Calculated properties

When Gd-155 Mossbauer data on orthorhombic TlGd2CuS4 (Cmcm) is calculated with r2SCAN, the Gd Mössbauer isomer shift with respect to a source in SmPd3 is 0.54 mm/s, the gadolinium nuclear quadrupole coupling e²Qq is 0.88 mm/s, the gadolinium electric field gradient (Vzz) is 1.99 ×10²¹ V/m² and the EFG asymmetry parameter η at the Gd site is 0.35.

When LaCoBN (P4/nmm) is calculated with r2SCAN, the imaginary dielectric function ε2 (interband only) at 0.5 eV is 6.9, the imaginary dielectric function ε2 (interband only) at 0.75 eV is 10, the imaginary dielectric function ε2 (interband only) at 1 eV is 17, the imaginary dielectric function ε2 (interband only) at 1.25 eV is 18, the imaginary dielectric function ε2 (interband only) at 1.5 eV is 17 and the imaginary dielectric function ε2 (interband only) at 2 eV is 15.

We ran r2SCAN on tetragonal Hf2TiFe3 (P4/mmm) and found that its θCW is 184 K.

We ran r2SCAN on rhombohedral PmBN2 (R-3c) and found that its V/N is 12.0 Å3/atom.

We ran r2SCAN on Y3GeN (Cmcm) and found that its N 2p PDOS per atom integrated over occupied states is 4.1 and its EF-referenced center of mass of the occupied N 2p partial DOS is -3.62 eV.

When Ti3Pt2Si3 (Cmcm) is calculated with r2SCAN, the bare conduction-electron plasma energy Ep is 2.80 eV, the lowest unscreened intraband plasma energy over electric-field directions is 2.54 eV, the energy of the lowest plasmon mode is 18.84 eV, the fraction of incident sunlight absorbed by an opaque specimen is 46 %, the visible light transmittance of a 10 nm film is 25 % and the hyperbolic bandwidth is 0.00 eV.

We ran r2SCAN+rVV10 on tetragonal SrPt2Bi2 (P4/nmm) and found that its average net Bader charge per Sr atom is 1.46 e, its average net Bader charge per Pt atom is -1.04 e and its average net Bader charge per Bi atom is 0.32 e.

When trigonal MgAg2ZnAl (P3m1) is calculated with r2SCAN, the single-crystal elastic constant C11 is 126 GPa, the single-crystal elastic constant C12 is 49.8 GPa, the single-crystal elastic constant C13 is 45.4 GPa, the single-crystal elastic constant C33 is 195 GPa, the single-crystal elastic constant C44 is 20.9 GPa and the single-crystal elastic constant C14 is -3.2 GPa.

When rhombohedral Pb2TmSbO6 (R-3) is calculated with r2SCAN, the single-crystal elastic constant C11 is 205 GPa, the single-crystal elastic constant C12 is 102 GPa, the single-crystal elastic constant C13 is 93.8 GPa, the single-crystal elastic constant C33 is 229 GPa, the single-crystal elastic constant C44 is 69.7 GPa and the single-crystal elastic constant C14 is -6.8 GPa.

When orthorhombic ZrCuGaAl (Pmmm) is calculated with r2SCAN, the minimum copper–aluminum bond distance d_min is 2.81 Å and the minimum zirconium–gallium bond distance d_min is 2.81 Å.

When monoclinic RbCu2H3Se2O10 (C2/m) is calculated with r2SCAN, the separation of the two highest valence bands in the VBM spin channel is 0.45 eV.

We ran r2SCAN on monoclinic Fr4Cu3F10 (C2/m) and found that its Cu-site μ_spin magnitude (incl. SOC) is 0.75 μB and its total spin moment (SOC included) is 2.99 μB per formula unit.

When triclinic Rb2In2B2P4O16(OH)2 (P-1) is calculated with r2SCAN, the single-crystal elastic constant C24 is -4.9 GPa, the single-crystal elastic constant C25 is 2.6 GPa, the single-crystal elastic constant C26 is -4.7 GPa, the single-crystal elastic constant C34 is -15.8 GPa, the single-crystal elastic constant C35 is 10.0 GPa and the single-crystal elastic constant C36 is -11.7 GPa.

We ran r2SCAN on tetragonal Ti4NbPt5 (P4/mmm) and found that its Ti 3d PDOS per atom integrated over occupied states is 2.9, its EF-referenced center of mass of the occupied Ti 3d partial DOS is -2.16 eV, its Nb 4d PDOS per atom integrated over occupied states is 4.2, its EF-referenced center of mass of the occupied Nb 4d partial DOS is -2.56 eV, its Pt 5d PDOS per atom integrated over occupied states is 8.9 and its EF-referenced center of mass of the occupied Pt 5d partial DOS is -4.20 eV.

We ran r2SCAN on rhombohedral MgTiF6 (R-3) and found that its energy separation ΔE to the next valence band is 0.00 eV.

We ran r2SCAN on tetragonal BaSn4 (I4/mmm) and found that its imaginary dielectric function ε2 (interband only) at 0.5 eV is 41, its imaginary dielectric function ε2 (interband only) at 0.75 eV is 26, its imaginary dielectric function ε2 (interband only) at 1 eV is 19, its imaginary dielectric function ε2 (interband only) at 1.25 eV is 18, its imaginary dielectric function ε2 (interband only) at 1.5 eV is 17 and its imaginary dielectric function ε2 (interband only) at 2 eV is 20.

When monoclinic FrPu2F8 (C2/m) is calculated with r2SCAN, the calculated E_gap with SO coupling is 0.00 eV.

We ran r2SCAN on Rh3AuAl4 (P4/mmm) and found that its ratio of absorption cross-section to particle volume for a small sphere suspended in water at wavelengths of 400 to 700 nm is 22 μm²/μm³ and its ratio of absorption cross-section to particle volume for a small sphere suspended in water at wavelengths of 700 to 1350 nm is 5.7 μm²/μm³.

We ran r2SCAN on monoclinic Y6IrSe5 (C2/m) and found that its resistivity–mean free path product along the worst axis is 50.4 ×10⁻¹⁶ Ω m².

We ran r2SCAN on BaMg2Si2O7 (C2/c) and found that its electron band mass is 0.44 m_0.

When monoclinic C8H6Br2HgN4 (P2_1/c) is calculated with r2SCAN+rVV10, the single-crystal elastic constant C11 is 43.9 GPa, the single-crystal elastic constant C12 is 4.1 GPa, the single-crystal elastic constant C13 is 7.4 GPa, the single-crystal elastic constant C22 is 20.7 GPa, the single-crystal elastic constant C23 is 13.1 GPa and the single-crystal elastic constant C33 is 16.6 GPa.

We ran r2SCAN on tetragonal CuAl2S4 (I-42m) and found that its electronic density of states at the Fermi level N(EF) is 0.43 per eV per atom.

We ran r2SCAN+rVV10 on monoclinic Mg2MnTe3 (Cc) and found that its maximum spin moment within an atomic sphere is 4.38 μB and its energy difference E_non-AM − EAM between the most stable non-altermagnetic and altermagnetic orders is -1.5 meV per magnetic atom.

We ran r2SCAN on NaCuCrSe3 (P21/m) and found that its sodium electric field gradient (Vzz) is 0.29 ×10²¹ V/m², its EFG asymmetry parameter η at the Na site is 0.38, its modulus of the sodium nuclear quadrupole coupling e²Qq/h is 0.730 MHz, its Na NQR frequency ν_NQR (highest line) is 0.374 MHz, its copper electric field gradient (Vzz) is 3.45 ×10²¹ V/m² and its EFG asymmetry parameter η at the Cu site is 0.76.

We ran r2SCAN on SrPd2SiAs (I4mm) and found that its ratio of absorption cross-section to particle volume for a small sphere suspended in water at wavelengths of 400 to 700 nm is 22 μm²/μm³ and its ratio of absorption cross-section to particle volume for a small sphere suspended in water at wavelengths of 700 to 1350 nm is 7.7 μm²/μm³.

We ran r2SCAN on Sb-121 Mossbauer data on hexagonal Nb4SbS8 (P6_3/mmc) and found that its Sb isomer shift relative to InSb is -8.06 mm/s, its antimony nuclear quadrupole coupling e²Qq is -2.68 mm/s, its antimony electric field gradient (Vzz) is 6.10 ×10²¹ V/m² and its EFG asymmetry parameter η at the Sb site is 0.00.

When cubic Rb2LiAmBr6 (Fm-3m) is calculated with r2SCAN+rVV10, the hull distance is 44 meV atom⁻¹, the cohesion energy is 3.37 eV atom⁻¹, the ρ is 4.52 g cm⁻³ and the energy of formation including the spin-orbit interaction is -1.899 eV atom⁻¹.

We ran r2SCAN with spin–orbit coupling on monoclinic CsRb3Hg2Pb2 (Pm) and found that its spin splitting ΔEVB is 20 meV, its spin splitting of the conduction band is 110 meV and its conduction-band spin-splitting coefficient α is 1.1 eV Å.

We ran r2SCAN+rVV10 on hexagonal MgSe2 (P6_3/mmc) and found that its hull distance is 131 meV atom⁻¹, its cohesion energy is 3.28 eV atom⁻¹ and its ρ is 4.12 g cm⁻³.

When rhombohedral Yb3Pd4 (R-3) is calculated with r2SCAN, the magnetic moment per atom is 0.17 Bohr magnetons per atom.

We ran r2SCAN+rVV10 on tetragonal Sr2Au4SnSb3 (P-4m2) and found that its electronic density of states at the Fermi level N(EF) is 0.34 per eV per atom.

We ran r2SCAN+U on Ag2MnF8 (C2/m) and found that its ⟨V_Bader⟩(Ag) is 15.5 Å³, its ⟨V_Bader⟩(Mn) is 6.2 Å³ and its ⟨V_Bader⟩(F) is 13.4 Å³.